DFT results

clean Mo(110) surface, surface Mo atom (bonded to 10 Mo, and to Cl of the adsorbate; level with the adsorbate-free surface's top heavy atom; one of 8 alike) beside the adsorbed product of the step MoCl3* → MoCl2* + Cl* (earlier: MoCl5 dissociates at its bond to Cl, then the fragment gives Cl to the face), coverage 0.89 per nm² by r2SCAN ΔSCF on r2SCAN+rVV10 geometries (remark: its lab check passed, but had no case like this; the product may have lower forms) -> core-level Mo 3d5/2 binding energy (from the Fermi level, calibrated to one measured line) 227.75 eV, core-level Mo 3d5/2 binding-energy shift (relative to the substrate's own line) -0.15 eV, initial-state part of the Mo 3d5/2 shift (relative to the substrate's own line) 0.00 eV, final-state (screening) part of the Mo 3d5/2 shift (relative to the substrate's own line) -0.15 eV